Q: What does r2SCAN on HSE06 geometries give for an As–Li defect pair (As_N–Li_Ga) in wurtzite gallium(III) nitride (charge +1, spin 1/2, about C1 symmetry, nucleus: Ga with 4 N at 1.90 to 1.97 Å, 3.22 Å from the atom with the most spin) (remark: a lower, rearranged state exists)?
A: The quadrupole coupling eQVzz/h of ⁶⁹Ga is -14.1 MHz and the net spin on the atom (in its Voronoi cell) is -0.003 electrons.